Crystal & Space group & Case & Method & Calculated smallest direct gap [eV] \\
\hline
InGaNAs(110) surface & Pmc2_1, #26 & 13.2 Å thick layer & DFT-HSE06 & 1.177 \\
In3P2As & P63mc & - & HSEsol & 0.889 \\
NaHClBr & Cm & (010) surface, 6.6 Å film & DFT-HSE06 & 5.413 \\
ZnSb2 & P21/c & - & BEEF-vdW & 0.357 \\
HfZrS3Te & Pm, #6 & two-dimensional (2D) nanosheet, number of layers: 2 & HSE06+D3 & 0.645 \\
TaMoReSe6 & Cm, #8 & two-dimensional (2D) nanosheet, 1-layer & HSE06+D3 & 1.554 \\
TlGaSe2 & I4/mcm & (100) surface, 11.9 Å film & GW (G₀W₀@PBE) & 1.631 \\
Be2Y2SiO7 & P-421m & (100) surface, 3.6 Å film & DFT-HSE06 & 5.293 \\
SnPt3S4Se4 & Cm, #8 & two-dimensional (2D) nanosheet, number of layers: 2 & rVV10 & 0.885 \\
TiGeN2O(010) surface & Cc, #9 & 12.0 Å thick layer & DFT-PBEsol & 1.934 \\
AuGaS2 & R-3m, #166 & - & optPBE-vdW & 1.328 \\
Hf3TiSe8 & P2/m, #10 & two-dimensional (2D) nanosheet, 1-layer & HSEsol & 0.789 \\
InAlS3 & Cmc2_1, #36 & - & HSE06+D3 & 3.245 \\
SnP2O6F2 & P-3, #147 & - & HSEsol & 6.842 \\
NaMgSb & P4/nmm & (101) surface, 11.8 Å film & PBEsol+D3(BJ) & 0.597 \\
Si4CGe3 & I-42m, #121 & - & HSE12s+SOC & 0.738 \\
Ga5P4Sb & I-4 & (100) surface, 13.2 Å film & DFT-HSE06 & 1.740 \\
PtSSe & Cm, #8 & - & HISS+SOC & 0.915 \\
Na4InBr5 & - & film with its surfaces parallel to the (100) planes, ~14 Å slab cut parallel to the {310} planes of the cubic parent structure & DFT-HSE06 & 2.998 \\
Sr2AsCl & R-3m, #166 & - & r2SCAN+D3(BJ)+SOC & 1.678 \\
RhGaSe3 & P21/m & - & HSE06+D3 & 1.777 \\
SiGe & Cm & (010) surface, 3.9 Å film, hydrogen-capped & HSE06@PBE & 2.802 \\
CsBr3(010) surface & Pnma, #62 & 13.1 Å thick layer & WC & 2.211 \\
GaAl3As2Sb2(11-20) surface & P3m1, #156 & 10.4 Å thick layer & LAK & 1.461 \\